formula  space group  functional  remark  highest optical phonon frequency at Γ [1/cm]
Pd2GeSi  Pmn2_1  PET-OMAD-S (machine-learned potential)  without LO-TO splitting  360
LiCuS  P4_2/mmc  r²SCAN  without LO-TO splitting  483
Cd4SSeTe2  Cm  Stillinger-Weber (force field)  without LO-TO splitting  340
HfWO4  P2_1  GGA-PBEsol  without LO-TO splitting  757
In5P2As2Sb  I-4m2  PET-MAD-S 1.6 (machine-learned potential)  without LO-TO splitting  308
ScInGa2O6  P-3m1  SevenNet-0 (machine-learned potential)  without LO-TO splitting  642
SnPtS4  C2/m  vdW-DF  without LO-TO splitting  309
Cd2AsCl  P3m1  MACE-MPA-0+D3(BJ) (machine-learned potential)  doubtful: it relaxed to a cell whose proportions differ from the given one's by over 8%; without LO-TO splitting  209